Relaxed structures from a DFT study of F substituting for O at the (101) twin boundary in monoclinic HfO2

They can include metastable forms and reference structures, such as a clean host or a free molecule. Learned potentials proposed many of the starting structures, and made any amorphous part.

A periodic cell (1 F, 80 Hf and 159 O atoms, charge +1), relaxed in r2SCAN:
240
Lattice="5.1817 7.9432 0 -5.1817 7.9432 0 0 0 33.8204" pbc="T T T"
Hf -2.681 7.974 0.099
Hf 2.502 7.973 0.099
O -3.805 6.009 0.166
O 1.378 6.008 0.166
O -1.009 9.152 0.284
O 4.173 9.152 0.285
O 1.282 3.834 1.544
O -1.564 6.896 1.477
O 3.618 6.897 1.478
O 1.283 11.778 1.543
Hf -0.155 5.456 1.599
Hf -0.155 13.399 1.599
Hf 0.233 2.01 1.713
Hf 0.234 9.954 1.71
O -1.336 3.709 1.806
O -1.336 11.652 1.807
O -3.582 8.419 1.888
O 1.6 8.42 1.887
O 1.307 5.88 3.136
O -0.959 8.965 3.109
O 4.223 8.967 3.112
O 1.307 13.824 3.136
Hf -2.333 7.479 3.329
Hf 2.85 7.482 3.329
Hf 2.419 4.053 3.417
Hf 2.42 11.996 3.417
O -1.218 5.667 3.638
O -1.219 13.611 3.64
O 1.007 2.591 3.661
O 1.007 10.534 3.659
O -1.611 3.032 4.786
O -3.824 7.923 4.815
O 1.359 7.923 4.814
O -1.615 10.973 4.785
Hf -0.18 1.602 4.994
Hf -0.184 9.543 4.986
Hf 0.257 6.105 5.102
Hf 0.256 14.046 5.104
O 1.721 4.709 5.34
O -1.298 7.715 5.307
O 3.887 7.717 5.31
O 1.724 12.654 5.337
O 1.301 2.039 6.505
O -0.849 5.042 6.482
O 1.305 9.98 6.495
O -0.855 12.975 6.482
Hf -2.322 3.66 6.68
Hf -2.333 11.594 6.682
Hf -2.775 8.159 6.784
Hf 2.413 8.161 6.785
O -4.251 6.781 7.032
O 0.937 6.781 7.032
O -1.221 9.77 6.984
O 3.961 9.776 6.997
O 1.381 4.094 8.196
O -1.673 7.079 8.156
O 3.521 7.08 8.155
O 1.379 12.041 8.173
Hf -0.177 5.717 8.373
Hf 0.27 10.215 8.425
Hf -0.179 13.644 8.368
Hf 0.257 2.275 8.469
O -1.28 3.888 8.695
O -3.449 8.833 8.714
O 1.735 8.824 8.709
O -1.286 11.806 8.7
O -0.84 9.129 9.807
O 4.329 9.139 9.838
O -3.89 6.139 9.872
O 1.295 6.127 9.886
Hf 2.853 7.755 10.047
Hf -2.76 4.339 10.149
Hf -2.346 7.771 10.052
Hf 2.41 4.311 10.156
O 0.967 10.863 10.35
O 0.958 2.917 10.401
O -1.24 5.957 10.381
O -1.237 13.858 10.37
O -1.65 3.27 11.532
O -3.826 8.163 11.565
O 1.376 8.202 11.551
O -1.643 11.173 11.613
Hf -0.183 1.868 11.744
Hf -0.125 9.821 11.653
Hf 0.234 14.297 11.84
Hf 0.232 6.402 11.855
O 1.658 4.952 12.081
O 3.894 7.99 12.054
O -1.282 8.053 12.079
O 1.654 12.857 12.075
O 1.322 2.277 13.23
O -0.958 5.408 13.2
O -0.97 13.346 13.209
O 1.211 10.237 13.261
Hf -2.347 3.93 13.431
Hf -2.415 11.94 13.422
Hf -2.839 8.35 13.531
Hf 2.405 8.434 13.531
O -1.243 2.097 13.724
O -4.155 6.898 13.757
O 1.041 6.946 13.752
F -1.273 9.989 13.835
O 1.396 4.271 15.048
O -1.526 7.503 14.97
O 3.662 7.49 14.976
Hf -0.158 5.969 15.15
O 1.428 12.213 15.091
Hf -0.175 13.881 15.162
Hf 0.229 2.508 15.265
O -1.194 4.139 15.315
O -1.209 12.038 15.29
O -3.54 9.003 15.378
O 1.663 9.01 15.399
Hf 0.302 10.475 15.369
O -4.102 6.757 16.577
O 1.088 6.759 16.58
O -1.264 9.896 16.701
O 3.898 9.902 16.697
Hf -2.428 7.931 16.775
Hf 2.769 7.924 16.772
Hf -2.382 3.993 17.038
Hf -2.415 11.904 17.03
O -1.305 5.944 17.071
O -1.3 13.856 17.064
O 1.105 2.779 17.184
O 1.125 10.731 17.22
O 1.646 5.036 18.383
O 1.655 12.985 18.389
Hf 0.248 6.486 18.539
O -1.195 8.102 18.461
O 3.995 8.096 18.452
Hf 0.247 14.423 18.537
Hf -0.136 1.979 18.641
O -3.751 8.224 18.703
O 1.43 8.227 18.709
Hf -0.143 9.919 18.669
O -1.491 3.528 18.8
O -1.509 11.458 18.793
O 1.064 2.96 20.016
O -1.222 6.056 20.043
O 1.062 10.909 20.024
O -1.223 13.997 20.04
Hf -2.759 4.46 20.265
Hf 2.419 4.459 20.26
Hf -2.331 7.888 20.355
Hf 2.853 7.891 20.353
O -3.88 6.271 20.541
O 1.302 6.27 20.539
O -0.913 1.407 20.564
O -0.912 9.349 20.575
O -1.268 4.013 21.719
O -3.49 8.903 21.694
O 1.693 8.905 21.694
O -1.268 11.956 21.718
Hf 0.27 2.398 21.924
Hf 0.272 10.344 21.934
Hf -0.168 5.838 22.037
Hf -0.17 13.78 22.037
O 1.385 4.22 22.209
O -1.638 7.229 22.246
O 3.544 7.23 22.244
O 1.387 12.166 22.214
O -1.217 1.957 23.406
O -4.233 6.894 23.387
O 0.951 6.894 23.387
O -1.217 9.9 23.408
Hf -2.769 8.288 23.617
Hf 2.414 8.289 23.616
Hf -2.321 3.781 23.72
Hf -2.324 11.723 23.718
O 1.305 2.166 23.896
O -0.843 5.159 23.939
O 1.306 10.109 23.898
O -0.845 13.101 23.938
O 1.742 4.854 25.059
O -1.288 7.843 25.089
O 3.894 7.843 25.088
O 1.742 12.797 25.06
Hf 0.265 6.238 25.303
Hf 0.264 14.18 25.302
Hf -0.176 1.727 25.393
Hf -0.178 9.671 25.395
O -1.657 3.108 25.622
O -3.807 8.062 25.591
O 1.375 8.063 25.591
O -1.658 11.051 25.622
O 0.935 2.804 26.741
O 0.935 10.747 26.742
O -1.218 5.797 26.782
O -1.219 13.74 26.782
Hf 2.41 4.185 26.978
Hf 2.41 12.128 26.978
Hf -2.327 7.619 27.08
Hf 2.855 7.62 27.08
O -3.878 6.005 27.272
O 1.304 6.006 27.272
O -0.859 9.01 27.294
O 4.323 9.01 27.294
O -3.459 8.676 28.436
O 1.722 8.676 28.436
O -1.298 3.743 28.468
O -1.298 11.686 28.468
Hf 0.257 2.127 28.659
Hf 0.257 10.071 28.659
Hf -0.182 5.567 28.769
Hf -0.182 13.51 28.769
O 1.357 3.949 28.96
O -1.61 7 28.987
O 3.572 7.001 28.987
O 1.357 11.892 28.961
O -4.178 6.558 30.113
O 1.004 6.558 30.113
O -1.217 9.636 30.137
O 3.965 9.636 30.137
Hf -2.765 8.019 30.343
Hf 2.417 8.019 30.343
Hf -2.333 11.448 30.432
Hf 2.849 11.448 30.432
O -3.874 9.851 30.638
O 1.308 9.851 30.638
O -0.966 4.996 30.663
O -0.966 12.939 30.663
O 1.597 4.446 31.886
O 1.597 12.39 31.886
Hf 0.23 5.981 32.049
O -1.343 7.681 31.974
O 3.839 7.681 31.975
Hf 0.229 13.924 32.049
Hf -0.158 1.482 32.161
O -3.905 7.805 32.227
O 1.277 7.805 32.227
Hf -0.158 9.425 32.16
O -1.563 2.924 32.294
O -1.563 10.868 32.294
O -1.008 5.177 33.49
O -1.009 13.12 33.49
O -3.802 9.975 33.608
O 1.38 9.975 33.608
Hf 2.502 3.999 33.661
Hf 2.502 11.942 33.661

A periodic cell (1 F, 80 Hf and 159 O atoms, charge +1), relaxed in r2SCAN:
240
Lattice="5.1817 7.9432 0 -5.1817 7.9432 0 0 0 33.8204" pbc="T T T"
Hf -2.688 7.979 0.194
Hf 2.494 7.979 0.193
O -3.811 6.013 0.253
O 1.37 6.013 0.253
O -1.017 9.157 0.371
O 4.165 9.157 0.371
O 1.271 3.839 1.633
O -1.572 6.902 1.565
O 3.609 6.902 1.565
O 1.271 11.782 1.633
Hf -0.166 5.459 1.693
Hf -0.166 13.402 1.694
Hf 0.223 2.015 1.806
Hf 0.223 9.958 1.806
O -1.349 3.713 1.887
O -1.349 11.657 1.887
O -3.591 8.424 1.974
O 1.59 8.425 1.974
O 1.298 5.883 3.223
O -0.971 8.968 3.197
O 4.211 8.968 3.197
O 1.298 13.826 3.223
Hf -2.342 7.481 3.422
Hf 2.84 7.481 3.422
Hf 2.409 4.052 3.511
Hf 2.409 11.995 3.511
O 0.994 2.592 3.748
O -1.227 5.666 3.722
O 0.994 10.535 3.748
O -1.227 13.61 3.723
O -1.623 3.026 4.872
O -3.834 7.921 4.901
O 1.348 7.922 4.901
O -1.623 10.97 4.872
Hf -0.191 1.596 5.085
Hf -0.192 9.54 5.084
Hf 0.246 6.101 5.195
Hf 0.246 14.043 5.196
O 1.714 4.708 5.425
O -1.308 7.713 5.392
O 3.874 7.713 5.392
O 1.714 12.651 5.425
O 1.292 2.032 6.589
O -0.866 5.032 6.562
O 1.293 9.975 6.589
O -0.866 12.975 6.564
Hf -2.339 3.645 6.773
Hf -2.339 11.588 6.773
Hf -2.783 8.155 6.876
Hf 2.4 8.155 6.876
O -4.262 6.777 7.119
O 0.92 6.777 7.119
O -1.23 9.763 7.077
O 3.952 9.763 7.077
O -1.679 7.068 8.236
O 3.505 7.068 8.238
O 1.362 4.083 8.271
O 1.363 12.028 8.269
Hf -0.191 5.694 8.456
Hf -0.19 13.637 8.459
Hf 0.25 2.259 8.554
Hf 0.251 10.203 8.55
O -1.301 3.863 8.768
O -3.449 8.825 8.802
O 1.734 8.826 8.801
O -1.3 11.806 8.769
O -0.851 9.109 9.917
O 4.331 9.11 9.922
O -3.894 6.128 9.962
O 1.291 6.13 9.957
Hf -2.344 7.739 10.137
Hf 2.844 7.743 10.135
Hf -2.782 4.308 10.234
Hf 2.399 4.305 10.235
O -1.232 5.916 10.447
O 0.928 2.916 10.478
O 0.928 10.864 10.476
O -1.233 13.858 10.456
O -1.66 3.235 11.604
O -3.818 8.171 11.647
O 1.37 8.186 11.643
O -1.666 11.17 11.603
Hf -0.185 1.847 11.82
Hf -0.187 9.788 11.806
Hf 0.262 6.36 11.91
Hf 0.248 14.298 11.931
O -1.295 7.968 12.141
O 3.89 7.964 12.147
O 1.693 4.927 12.159
O 1.69 12.881 12.164
O 1.285 2.263 13.329
O -0.901 5.343 13.271
O 1.3 10.229 13.325
O -0.911 13.261 13.308
Hf -2.326 3.919 13.49
Hf -2.348 11.83 13.495
Hf -2.786 8.408 13.604
Hf 2.406 8.406 13.609
O -1.246 2.077 13.823
O 1.024 6.934 13.821
O -4.181 6.951 13.849
O -1.222 10.017 13.809
O -1.574 7.433 15.036
O 1.378 4.26 15.06
O 3.645 7.482 15.053
O 1.414 12.221 15.093
Hf -0.179 5.957 15.178
Hf 0.286 10.492 15.231
Hf -0.181 13.878 15.216
Hf 0.22 2.492 15.33
O -1.219 4.142 15.421
O 1.552 8.935 15.501
O -3.528 9.015 15.528
O -1.25 12.028 15.497
O 1.277 6.424 16.63
F -1.129 9.623 16.598
O -4.103 6.677 16.658
Hf -2.481 7.834 16.85
O 3.854 9.885 16.766
Hf 2.764 7.964 16.864
Hf 2.421 4.444 16.986
Hf -2.456 3.971 17.107
O 1.019 2.929 17.245
O -1.282 5.998 17.162
O 3.862 6.038 17.18
O 1.028 10.779 17.234
O -1.248 8.209 18.526
O 1.655 13.015 18.483
O 1.49 5.075 18.648
Hf 0.17 6.56 18.639
O 3.983 8.142 18.565
O -1.633 11.49 18.631
Hf 0.218 14.441 18.632
Hf -0.145 2.023 18.721
O 1.41 8.22 18.694
Hf -0.216 10.072 18.733
O -3.784 8.233 18.751
O -1.534 3.539 18.869
O 1.083 2.935 20.106
O -1.248 6.12 20.116
O 3.931 6.056 20.113
O 1.007 10.965 20.085
Hf -2.768 4.496 20.348
Hf 2.402 4.465 20.361
Hf 2.831 7.917 20.431
Hf -2.364 7.955 20.436
O -0.949 1.464 20.65
O -3.898 6.304 20.628
O -0.968 9.442 20.639
O 1.299 6.344 20.691
O -1.269 4.066 21.792
O -3.531 8.912 21.791
O 1.669 8.946 21.761
O -1.268 11.987 21.8
Hf 0.245 2.425 22.009
Hf 0.251 10.375 22.023
Hf -0.175 5.891 22.133
Hf -0.181 13.814 22.127
O 1.378 4.24 22.285
O -1.633 7.294 22.315
O 3.553 7.285 22.313
O 1.38 12.183 22.289
O -1.235 1.996 23.489
O -4.224 6.902 23.476
O 0.953 6.925 23.484
O -1.231 9.931 23.491
Hf -2.782 8.316 23.71
Hf 2.407 8.326 23.7
Hf -2.331 3.818 23.809
Hf -2.338 11.752 23.812
O 1.292 2.19 23.984
O -0.861 5.202 24.025
O 1.292 10.134 23.981
O -0.866 13.139 24.019
O 1.72 4.872 25.147
O 1.72 12.812 25.148
O -1.296 7.871 25.173
O 3.885 7.873 25.165
Hf 0.256 6.268 25.4
Hf 0.254 14.206 25.395
Hf -0.187 1.758 25.486
Hf -0.186 9.698 25.488
O -1.664 3.14 25.706
O -3.818 8.084 25.677
O 1.368 8.091 25.68
O -1.665 11.081 25.706
O 0.932 2.822 26.83
O 0.931 10.766 26.831
O -1.229 5.821 26.868
O -1.23 13.765 26.865
Hf 2.4 4.209 27.072
Hf 2.4 12.151 27.073
Hf -2.337 7.643 27.173
Hf 2.846 7.645 27.172
O -3.888 6.026 27.358
O 1.295 6.027 27.359
O -0.869 9.034 27.381
O 4.313 9.034 27.378
O -3.472 8.692 28.524
O 1.711 8.693 28.524
O -1.305 3.762 28.553
O -1.305 11.706 28.552
Hf 0.248 2.147 28.753
Hf 0.249 10.09 28.753
Hf -0.191 5.588 28.864
Hf -0.191 13.531 28.863
O 1.35 3.967 29.048
O 1.35 11.91 29.048
O -1.619 7.02 29.074
O 3.564 7.021 29.073
O -4.183 6.573 30.201
O 0.999 6.572 30.201
O -1.227 9.653 30.222
O 3.955 9.653 30.222
Hf -2.773 8.036 30.438
Hf 2.41 8.036 30.437
Hf -2.34 11.465 30.526
Hf 2.841 11.465 30.526
O -0.972 5.01 30.749
O -3.883 9.865 30.726
O 1.299 9.865 30.726
O -0.972 12.953 30.749
O 1.59 4.458 31.974
O 1.59 12.401 31.974
Hf 0.224 5.992 32.143
O -1.347 7.692 32.056
O 3.834 7.692 32.056
Hf 0.224 13.935 32.143
Hf -0.165 1.494 32.255
O -3.91 7.816 32.317
O 1.272 7.816 32.317
Hf -0.165 9.437 32.255
O -1.572 2.936 32.383
O -1.572 10.879 32.382
O -1.017 5.188 33.576
O -1.017 13.131 33.576
O -3.811 9.986 33.695
O 1.37 9.986 33.695
Hf 2.493 4.009 33.756
Hf 2.493 11.952 33.756

A periodic cell (80 Hf and 160 O atoms), relaxed in r2SCAN:
240
Lattice="5.1817 7.9432 0 -5.1817 7.9432 0 0 0 33.8204" pbc="T T T"
Hf -2.69 7.982 0.194
Hf 2.491 7.982 0.193
O -3.814 6.016 0.254
O 1.368 6.016 0.254
O -1.019 9.159 0.37
O 4.163 9.159 0.37
O 1.268 3.841 1.632
O -1.575 6.904 1.564
O 3.607 6.904 1.564
O 1.268 11.784 1.632
Hf -0.169 5.461 1.696
Hf -0.169 13.404 1.696
Hf 0.219 2.017 1.808
Hf 0.219 9.96 1.808
O -1.352 3.715 1.886
O -1.352 11.659 1.886
O -3.593 8.428 1.974
O 1.589 8.428 1.974
O 1.296 5.885 3.221
O -0.974 8.97 3.195
O 4.208 8.97 3.195
O 1.296 13.828 3.221
Hf -2.345 7.482 3.425
Hf 2.837 7.482 3.425
Hf 2.406 4.053 3.516
Hf 2.406 11.996 3.516
O 0.988 2.596 3.747
O -1.229 5.669 3.72
O 0.988 10.539 3.747
O -1.229 13.612 3.72
O -1.626 3.028 4.869
O -3.838 7.924 4.897
O 1.344 7.924 4.897
O -1.626 10.971 4.869
Hf -0.195 1.598 5.09
Hf -0.195 9.541 5.09
Hf 0.243 6.101 5.201
Hf 0.243 14.044 5.202
O 1.714 4.712 5.423
O -1.311 7.716 5.389
O 3.87 7.716 5.389
O 1.713 12.655 5.423
O 1.29 2.034 6.584
O -0.871 5.033 6.559
O 1.289 9.977 6.585
O -0.87 12.977 6.56
Hf -2.343 3.645 6.781
Hf -2.342 11.589 6.781
Hf -2.786 8.155 6.884
Hf 2.396 8.155 6.884
O -4.269 6.781 7.117
O 0.913 6.78 7.115
O -1.233 9.766 7.073
O 3.949 9.766 7.072
O -1.679 7.07 8.231
O 3.503 7.069 8.232
O 1.358 4.085 8.264
O 1.358 12.029 8.266
Hf -0.195 5.693 8.465
Hf -0.193 13.637 8.468
Hf 0.246 2.259 8.562
Hf 0.246 10.202 8.564
O -1.307 3.865 8.763
O -3.447 8.83 8.798
O 1.734 8.829 8.797
O -1.304 11.809 8.763
O -0.855 9.111 9.914
O 4.325 9.112 9.913
O -3.896 6.13 9.956
O 1.286 6.131 9.951
Hf -2.344 7.741 10.146
Hf 2.84 7.743 10.146
Hf -2.786 4.306 10.248
Hf 2.397 4.304 10.247
O -1.236 5.916 10.441
O -1.236 13.862 10.447
O 0.914 2.927 10.472
O 0.918 10.868 10.474
O -1.676 3.229 11.605
O -3.821 8.179 11.634
O 1.365 8.184 11.635
O -1.662 11.173 11.597
Hf -0.195 1.853 11.829
Hf -0.183 9.788 11.831
Hf 0.255 6.352 11.922
Hf 0.244 14.3 11.94
O -1.296 7.969 12.131
O 3.885 7.97 12.137
O 1.704 4.937 12.154
O 1.689 12.883 12.163
O 1.275 2.278 13.303
O -0.904 5.32 13.263
O 1.29 10.218 13.329
O -0.908 13.269 13.296
Hf -2.362 3.903 13.519
Hf -2.336 11.835 13.508
Hf -2.791 8.418 13.601
Hf 2.401 8.411 13.62
O -1.252 2.077 13.819
O 1.01 6.941 13.814
O -4.184 6.957 13.833
O -1.237 10.019 13.803
O -1.586 7.413 15
O 3.651 7.472 15.045
O 1.376 4.255 15.052
O 1.399 12.217 15.127
Hf -0.178 5.951 15.178
Hf -0.144 13.88 15.232
Hf 0.22 2.492 15.329
Hf 0.213 10.431 15.347
O -1.225 4.143 15.415
O 1.581 8.931 15.505
O -3.528 9.035 15.495
O -1.26 12.06 15.477
O 1.305 6.402 16.614
O -4.094 6.749 16.654
O -1.087 9.599 16.69
Hf -2.388 7.935 16.836
O 3.878 9.876 16.762
Hf 2.776 7.951 16.856
Hf 2.439 4.428 16.985
Hf -2.452 3.988 17.102
O -1.245 6.026 17.141
O 1.023 2.934 17.244
O 3.889 6.031 17.186
O 1.08 10.793 17.276
O 1.69 13.053 18.477
O 1.504 5.076 18.646
Hf 0.171 6.542 18.64
O -1.264 8.136 18.618
O 3.978 8.146 18.566
Hf 0.248 14.472 18.605
Hf -0.139 2.02 18.713
O 1.409 8.195 18.688
Hf -0.279 10.033 18.656
O -1.642 11.523 18.672
O -3.789 8.276 18.78
O -1.526 3.543 18.866
O 1.065 2.953 20.117
O 3.95 6.07 20.117
O 0.992 10.971 20.066
O -1.224 6.085 20.15
Hf -2.778 4.472 20.333
Hf 2.417 4.459 20.347
Hf -2.361 7.929 20.448
Hf 2.832 7.909 20.415
O -3.885 6.302 20.633
O -1.003 9.469 20.632
O -0.955 1.463 20.652
O 1.316 6.336 20.705
O -1.282 4.051 21.809
O -3.532 8.913 21.802
O 1.667 8.941 21.758
O -1.272 12.001 21.814
Hf 0.243 2.421 22.002
Hf 0.245 10.373 21.975
Hf -0.172 5.871 22.123
Hf -0.179 13.817 22.113
O 1.374 4.234 22.299
O -1.618 7.298 22.331
O 3.558 7.291 22.317
O 1.372 12.183 22.291
O -1.234 1.992 23.499
O -4.224 6.904 23.481
O 0.951 6.92 23.488
O -1.231 9.936 23.492
Hf -2.781 8.319 23.704
Hf 2.403 8.323 23.686
Hf -2.338 3.809 23.796
Hf -2.334 11.751 23.8
O 1.293 2.191 23.996
O -0.867 5.198 24.031
O 1.294 10.132 23.981
O -0.872 13.148 24.024
O 1.724 4.872 25.152
O -1.297 7.874 25.179
O 3.882 7.874 25.171
O 1.72 12.812 25.15
Hf 0.255 6.264 25.389
Hf 0.253 14.205 25.385
Hf -0.19 1.756 25.477
Hf -0.184 9.698 25.472
O -1.664 3.14 25.71
O -3.819 8.085 25.683
O 1.365 8.092 25.685
O -1.66 11.083 25.709
O 0.927 2.823 26.834
O 0.927 10.767 26.832
O -1.23 5.823 26.872
O -1.23 13.767 26.87
Hf 2.4 4.207 27.063
Hf 2.398 12.15 27.063
Hf -2.336 7.644 27.166
Hf 2.844 7.644 27.163
O -3.888 6.027 27.363
O 1.294 6.028 27.363
O -0.872 9.037 27.382
O 4.31 9.035 27.383
O -3.471 8.695 28.526
O 1.712 8.695 28.526
O -1.307 3.764 28.555
O -1.307 11.708 28.555
Hf 0.247 2.147 28.747
Hf 0.247 10.09 28.745
Hf -0.192 5.587 28.857
Hf -0.192 13.531 28.856
O 1.348 3.968 29.052
O -1.618 7.022 29.077
O 3.563 7.021 29.076
O 1.348 11.911 29.051
O -4.187 6.575 30.202
O 0.994 6.575 30.202
O -1.227 9.655 30.224
O 3.955 9.655 30.224
Hf -2.774 8.036 30.433
Hf 2.407 8.036 30.432
Hf -2.342 11.466 30.522
Hf 2.839 11.466 30.522
O -3.884 9.866 30.728
O 1.298 9.866 30.728
O -0.975 5.012 30.751
O -0.974 12.955 30.751
O 1.589 4.461 31.974
O 1.589 12.404 31.974
Hf 0.221 5.994 32.141
O -1.35 7.694 32.057
O 3.832 7.694 32.057
Hf 0.221 13.937 32.141
Hf -0.167 1.495 32.252
O -3.913 7.817 32.318
O 1.269 7.817 32.318
Hf -0.167 9.439 32.252
O -1.573 2.938 32.384
O -1.573 10.881 32.384
O -1.019 5.19 33.576
O -1.019 13.133 33.576
O -3.814 9.989 33.694
O 1.368 9.989 33.694
Hf 2.491 4.011 33.756
Hf 2.49 11.954 33.756
